We ran HSE06 on MgCd₂O₃ [P-3m1] and found that its calculated least direct gap is 2.11 eV and its calculated band gap with spin-orbit coupling is 2.08 eV. We ran r2SCAN on Pd₆Zn₂B [R-3] and found that its density is 10.26 g/cm³, its energy above competing phases is -1 meV/atom, its cohesive energy is 4.16 eV/atom and its states at Fermi level is 0.25 per eV per atom. When ordered Mg₀.₂₅Zn₂.₇₅Pt [P4/mmm] is calculated with r2SCAN, the bulk modulus is 144 GPa. We ran r2SCAN on BaLa₃Sb₃(02-21) surface [R3c] and found that its surface energy is 0.68 J/m2. When CsMn₆Ge₂ [P4/mmm] is calculated with r2SCAN (remark: the magnetic order is undecided), the magnetic moment is 0.00 μB/atom. We ran r2SCAN on ScRu₂Ga [P4/mmm] and found that its formation energy is -0.51 eV/atom. When Li6Ba8Mg2NF23 [I4/mmm] is calculated with r2SCAN, the density is 5.20 g/cm³, the energy above competing phases is 27 meV/atom and the cohesive energy is 5.01 eV/atom. We ran r2SCAN on Ca₃Ag₂Ga₉ [Immm] and found that its shear modulus is 44 GPa and its Young's modulus is 108 GPa. We ran r2SCAN on LaAlN₂(01-12) surface [P3₁21] and found that its ionization potential is 4.00 eV. We ran r2SCAN on ZrSnO4 [Cmmm] and found that its magnetic moment is 0.00 μB/atom. When Tl₂MgO₄ [P4₁22] is calculated with r2SCAN, the volume is 13.7 Å³/atom. When LiAl2SbO6 [R3] is calculated with r2SCAN, the bulk modulus is 186 GPa.